Computed values

Ta2C in P-3m1, dissolved Rh, rich limits set by the pure elements or spontaneous vacancies, ignoring other compounds
functional: optB86b-vdW on r2SCAN geometries
remark: the same calculation in r2SCAN missed its lab check
Ta-rich equilibrium activation enthalpy of diffusion via V_Ta, with its most stable site as the zero of energy: 8.01 eV
Q (V_Ta mechanism, equilibrium, C-rich, from the most stable site): 7.02 eV

amorphous indium gallium zinc oxide with an atomic ratio of In:Ga:Zn = 10:1:1, O atom (bonded to 2 In, 1 Ga and 1 Zn; to 3 In and 1 Ga without the defect; 2.40 Å from the defect) at an O vacancy holding two H (charge +2; as one H on metal and a hydroxyl; the missing O was bonded to 2 Ga and 1 Zn; nearest metals Ga at 1.8 Å, Zn at 1.9 Å, Ga at 2.8 Å, Ga at 3.2 Å and In at 3.5 Å)
functional: r²SCAN
remark: such values missed their lab check; a learned potential made the glass; the sign means little, as η is near 1
C_Q(¹⁷O): -1.83 MHz
quadrupole asymmetry parameter η: 0.97

reaction Co(iPr-amd)2* → Co(iPr-amd)* + iPr-amd* on Co/Si-terminated CoSi(100) precovered with 10.2 H per nm², 1.56 nm² cell, iPr-amd: N,N'-diisopropylacetamidinate
functional: harmonic transition-state theory on RPBE//rev-vdW-DF2
remark: only an estimate, as no saddle converged; may be too fast, as any rise to the separated fragments isn't counted; may be bound too weakly, as this method favours another spin
log10 of the unblocked reaction probability per gas-surface encounter at 300 °C (no blocking by the layer): -31.1

amorphous Ga-Zn-O with Ga:Zn = 1:5, O atom (of those within 4 Å) whose 1s level changes most at an O vacancy (charge 0)
functional: HSE06 on r2SCAN geometries
remark: such values missed their lab check; a learned potential made the glass; some sites include a lasting rearrangement of the glass
mean magnitude of the ¹⁷O quadrupolar coupling constant C_Q over 28 sites: 3.54 MHz
smallest magnitude of C_Q = e²qQ/h for ¹⁷O among 28 sites: 1.73 MHz
maximum magnitude of the ¹⁷O quadrupolar coupling constant C_Q over 28 sites: 5.60 MHz
¹⁷O NQCC (C_Q) magnitude scatter (1σ, N = 28 sites): 1.03 MHz
absolute value of C_Q(¹⁷O), averaged over the 8 sites with 1 Ga + 2 Zn coordination: 4.42 MHz
absolute value of C_Q(¹⁷O), averaged over the 6 sites with 1 Ga + 3 Zn coordination: 3.17 MHz

amorphous indium gallium zinc oxide with an atomic ratio of In:Ga:Zn = 4:2:3, O atom (bonded to 3 In and 1 Zn; 2.56 Å from the defect) at an O vacancy (charge 0; the missing O was bonded to 1 In, 1 Ga and 2 Zn; nearest metals Ga at 1.5 Å, Zn at 1.7 Å, Zn at 2.1 Å, In at 2.4 Å and Zn at 3.4 Å)
functional: HSE06 on r2SCAN geometries
remark: such values missed their lab check; a learned potential made the glass
C_Q(¹⁷O): 3.06 MHz

clean β-Ga2O3(010) surface, surface O atom (bonded to 2 Ga, and to Si of the adsorbate; level with the adsorbate-free surface's top heavy atom; one of 2 alike) beside reacted SiH2Cl2 (split into SiH2 (on O) and 2 × Cl (on Ga)), θ = 0.73 nm⁻²
functional: r2SCAN ΔSCF on r2SCAN+rVV10 geometries
remark: its lab check passed, but had no case like this; the surface is metastable, as it has a lower form; other products may be lower
O 1s binding energy (referenced to the vacuum level of the adsorbate-free surface, calibrated to one measured line): 537.85 eV
O 1s relative binding energy (substrate line set to zero): 1.50 eV
ΔBE_initial(O 1s) vs. substrate peak: 1.21 eV
final-state contribution to the O 1s core-level shift relative to the substrate peak: 0.29 eV

the reactant complex of the gas-phase protolysis ZrCl4 + PH3 → Zr(PH2)Cl3 + HCl, singlet
functional: ωB97M-V//ωB97X-D3(BJ)
remark: not checked against measurements
H − H(separated reactants) at 298 K: -37.0 kJ mol⁻¹

pristine wurtzite ZnO(10-10), C atom (bonded to 3 H and C) of intact adsorbed EtOH, θ = 0.75 nm⁻²
functional: HSE06 ΔSCF on r2SCAN+rVV10 geometries
remark: not checked against measurements
core-level C 1s binding-energy shift relative to C bonded to 3 H and C in gaseous EtOH: -0.44 eV

amorphous In-Ga oxide (In:Ga = 1:2), Ga atom (bonded to 4 O; 2.44 Å from the defect) at interstitial H (charge -1; as a hydroxyl; nearest metals Ga at 2.4 Å, Ga at 2.5 Å, Ga at 2.6 Å, Ga at 2.6 Å and In at 2.8 Å)
functional: LAK on r2SCAN geometries
remark: such values missed their lab check; a learned potential made the glass; metals trap two of the electrons, and in HSE06 such forms are almost never as stable as charge +1; includes a lasting rearrangement of the glass
⁷¹Ga QCC (C_Q): 27.9 MHz

amorphous In-Ga-O with In:Ga = 2:1, Ga atom (bonded to 4 O; 3.74 Å from the defect) at interstitial H (charge +1; as a hydroxyl; nearest metals In at 2.6 Å, Ga at 2.6 Å, In at 2.7 Å, In at 2.8 Å and In at 3.5 Å)
functional: r²SCAN
remark: such values missed their lab check; a learned potential made the glass
⁷¹Ga QCC (C_Q): 13.8 MHz
quadrupole asymmetry parameter η: 0.49

reaction HiPr-amd* → iPr-amd* + H* on Al/Cu-terminated θ-CuAl2(101), HiPr-amd: N,N'-diisopropylacetamidine, iPr-amd: N,N'-diisopropylacetamidinate
functional: r2SCAN+rVV10//rev-vdW-DF2
remark: the same calculation in rev-vdW-DF2 missed its lab check
forward barrier E_a,fwd, referenced to the adsorbed reactant: 0.97 eV
transition-state level on the energy profile, with the gas-phase reactant as zero: -0.74 eV

gas-phase dissociative electron attachment e⁻ + TeCl(OSiMe3) → TeCl + OSiMe3⁻
functional: CCSD(T)//ωB97X-D3(BJ)
remark: not checked against measurements
E_th (thermochemical, 0 K): -0.10 eV

reaction Rh(hfac)(CO)2* → Rh(CO)2* + hfac* on Rh(111) precovered with 11.4 Al per nm², 1.57 nm² cell, hfac: hexafluoroacetylacetonate
functional: rev-vdW-DF2
remark: this method missed its lab check on clean surfaces' barriers; the layer has a lower arrangement that the search missed; the surface itself rearranges; the search may have missed a lower arrangement of the layer; it binds differently on the clean surface
TS energy shift, covered minus clean surface, gas-referenced: -2.32 eV

one Se atom on free-standing monolayer h-BN with a tetravacancy centred on a missing N (the N and its three neighbours) whose 6 edge atoms are O, TS geometry for crossing the membrane
functional: r2SCAN+rVV10
perpendicular distance to the sheet mid-plane: 0.04 Å
partial charge on Se (Bader): -0.03 e
local moment of Se in the PAW sphere: 1.14 Bohr magnetons
distance from the guest Se to the nearest O atom in the sheet: 2.64 Å
distance from the guest Se to the nearest B atom in the sheet: 2.98 Å
maximum atomic displacement in the sheet: 0.53 Å

InAl3As4 in P-43m, Ta on Al's site, an ordered alloy, with the pure elements as reservoirs
functional: rev-vdW-DF2 with HSE06 band edges
remark: not checked against measurements
midgap formation energy: 2.96 eV
thermodynamically stable charge state at E_F = E_VBM + E_g/2: 1 e

Ru in P63/mmc, cleavage through a sheet of Zn on Ru sites in the (0001) plane, 3.95 Zn per nm² or 1 per 4 primitive cells of the plane, neutral cell, cut between atomic planes 2.13 Å apart
functional: r2SCAN+rVV10 on r2SCAN geometries
remark: not checked against measurements; r2SCAN probably overstates the clean faces' magnetism
change in work of separation per Zn solute atom vs. the undoped crystal, without surface relaxation: -1.37 eV
rigid-block cohesive strength estimated at the separation of maximum traction in r2SCAN: 36.6 GPa
relative change in cohesive strength vs. the pure crystal (estimated at the r2SCAN peak-stress separation): -12.9 %

clean GaN (10-10), reaction PH3(g) → PH2* + H* (dissociative adsorption; PH2 goes to the Ga atom and H to the N atom) at two bonded surface atoms (bare Ga and bare N), 1.32 nm² surface cell
functional: r2SCAN+rVV10
transition-state interatomic distance of the P–Ga bond made in the reaction: 2.40 Å
transition-state interatomic distance of the H–N bond made in the reaction: 1.65 Å
d(P–H) at the TS (bond cleaved): 1.54 Å
lower limit of the transition-state imaginary frequency: 1063 1/cm

oxygen vacancy close to the interface between SiO2 and the polar faces of 4H-SiC (model 3), 0.7 Å into the amorphous SiO2 from interface 1, the Si face, (0001), of 4H-SiC against SiO2, total charge 0, reaction: among the atoms of Si-Si + H2, a step that breaks H-H and forms Si-H and Si-H
functional: r²SCAN
remark: one path at one site in one model; a more direct path may be much lower; not checked against measurements
forward energy barrier: 1.23 eV
reverse energy barrier: 3.21 eV

atomic oxygen adsorbed as a layer on Al-terminated NiAl(100), surface cell area 1.0 nm²
functional: RPBE//rev-vdW-DF2
remark: not checked against measurements; the surface itself rearranges; may be far too high, as forms that rebuild the surface were set aside
average formation energy per adsorbed species at 8.0 per square nanometre, relative to O2 in the gas phase: -4.14 eV

Re(0001) with 8.6 F per nm² on its terrace, etch step *ReF4 + *F → ReF5(g) (the Re is an adatom, and takes F from the terrace), 1.05 nm² cell
functional: r2SCAN+rVV10
remark: the reference surface relaxed to a lower form; the surface rearranged as it relaxed
zero-point correction to the activation barrier: 0.00 eV

amorphous indium gallium zinc oxide with an atomic ratio of In:Ga:Zn = 2:3:1, O atom (bonded to 1 In, 1 Ga and 1 Zn; 3.05 Å from the defect) at interstitial H (charge -1; as a hydroxyl; nearest metals Ga at 2.6 Å, Ga at 2.6 Å, Ga at 2.8 Å, Ga at 3.4 Å and Zn at 3.4 Å)
functional: r²SCAN
remark: such values missed their lab check; a learned potential made the glass; it may ionize in a larger cell; metals trap two of the electrons, and in HSE06 such forms are almost never as stable as charge +1
C_Q(¹⁷O): 4.92 MHz
quadrupole asymmetry parameter η: 0.48

elementary step IrO(chd)(ads) → Ir(chd)(ads) + O(ads) on Ir(211), chd: 1,3-cyclohexadiene
functional: harmonic transition-state theory on rev-vdW-DF2
remark: this method missed its lab check on barriers; an adsorbate's ring lies on the surface, and has nearly left its metal; the saddle has no imaginary mode on a rigid slab
log10(k_f/s⁻¹) at 200 °C: 9.4
log10(k_f/s⁻¹) at 300 °C: 10.0
log10(k_f/s⁻¹) at 400 °C: 10.4

zinc-blende aluminum phosphide, Bi-for-P substitution (Bi_P)
functional: HSE
shortest Bi–Al separation, defect charge +1: 2.61 Å
displacement of Bi from the lattice site in charge state +1: 0.09 Å
shortest Bi–Al separation, defect charge 0: 2.58 Å
displacement of Bi from the lattice site in charge state 0: 0.00 Å

(SH + H)/Ge(100)-(2×1) with one pair on every dimer and all pairs oriented alike along the row, band of the symmetric C-H stretch of CH3 bonded to N (6 modes per cell) at the reacting site after the step S-H* + Hf(NMe2)4 → S-Hf(NMe2)3* + HNMe2, cell area 1.3 nm²
functional: r2SCAN+rVV10
remark: not checked against measurements; the product may have lower forms
IR intensity per cell with the field normal to the surface: 80 km/mol

periclase (magnesium oxide), As-for-O substitution (As_O), charge-neutral, 1 unpaired spin
functional: HSE06 (partly with r2SCAN force constants) + T-matrix
remark: not checked against measurements; leaves out scattering by the defect's spin or reorientation
ν_res, lowest resonant scattering frequency of phonons, sharp or broad, from phase shifts: 4.4 THz

monoclinic zirconium dioxide, Y–vacancy defect pair (Y_Zr–V_O), minimum-energy configuration at every charge state
functional: HSE
remark: its two charges lie on unlike sites or axes; not checked against measurements
(0/+1) donor level above the valence band: 3.89 eV
d(E_T − E_V)/dp, +1/0 level: -5 meV/GPa
∂(E_CBM − ε(+1/0))/∂P: 2 meV/GPa

c-indium(III) oxide, N–vacancy defect pair (N_O–V_O), spin-polarized, total moment 0 μB at charge state +3 and 1 μB at charge state +2, not the lowest-energy structure but a metastable one at charge state +2
functional: HISS
remark: one charge is never the lowest (negative U); the pair isn't bound at some charges; the host also self-traps holes; such values missed their lab check
PL FWHM (0 K, hole capture, initial charge +2): 0.42 eV

gaseous PMe2(NEtMe), name: (ethylmethylamino)dimethylphosphine
functional: binary-encounter-Bethe (BEB) theory on G0W0 levels//ωB97X-D3(BJ)
remark: not checked against measurements
incident electron energy at maximum ionization cross section: 70 eV

F⁻ attack cleaving the Si-O bond of Si(OH)3-OSi(CH3)3, a cluster model of a silylated oxide or low-k film, in water, plus 3 explicit H2O, etchant conc. 1 M, proceeding associatively
functional: LC-ωPBE-D3(BJ)/SMD//B3LYP-D4
remark: this method missed its lab check; the change with temperature is unreliable
base-10 logarithm of the per-bond Eyring rate in s⁻¹ at 80 °C and an etchant concentration of 1 mol L⁻¹: -1.8

amorphous indium gallium zinc oxide with an atomic ratio of In:Ga:Zn = 3:1:2, In atom (bonded to 6 O; 3.43 Å from the defect) at interstitial H (charge +1; as a hydroxyl; nearest metals In at 2.5 Å, Ga at 2.5 Å, In at 2.6 Å, In at 2.7 Å and Zn at 2.8 Å)
functional: r²SCAN
remark: not checked against measurements; a learned potential made the glass; without the cell's charged background, about 0.2 eV higher per unit of positive charge; with the core hole its sign may differ
In 1s XPS binding energy shift (initial-state approximation) referenced to the mean of all In sites in the defect-free film: 0.14 eV
change in the atom's initial-state In 1s binding energy on introducing the defect: 0.04 eV

interstitial H near the interface of Si2N2O on Si(001), 0.5 Å into the Si from interface 1, bonded to 1 Si at charge +1, bonded to 1 Si at charge -1
functional: r²SCAN
remark: one site in one model; includes a wider rearrangement of the stack; not converged with the cell's size; the same calculation in HSE06 missed its lab check
effective Hubbard correlation energy U of the defect at charge 0: -0.36 eV

molybdenum phosphide in P-6m2, Si diffusion via vacancies, on the Mo sublattice, in a pair with one Mo vacancy
functional: optB86b-vdW on r2SCAN geometries
remark: not checked against measurements; a structure wasn't relaxed in its final electronic state
binding energy of the solute–vacancy pair (positive values mean binding): 0.54 eV